At the transition-state theory on ωB97M-V//r2SCAN+rVV10 level, the reaction OH* + Si(OH)(OtBu)3 → C12H27O4Si* + H2O (Si(OH)(OtBu)3 = tris(tert-butoxy)(hydroxy)silane) on amorphous SiO2 with 4.1 OH per nm² (1.45 nm² cell, gas at 10 Pa) (remark: r2SCAN+rVV10 missed its lab check on sticking probabilities; one patch of a glass that a learned potential made; the slab has a lower form; with estimated vibrations) shows a Arrhenius activation energy of the reaction from the adsorbed state (250 °C) of 1.46 eV, a log10 of the rate constant of the reaction from the adsorbed state in s⁻¹ (250 °C) of -1.4, a log10 of the reverse rate constant in s⁻¹ (250 °C) of -2.1 and a log10 of the reaction probability per collision (250 °C) of -7.0.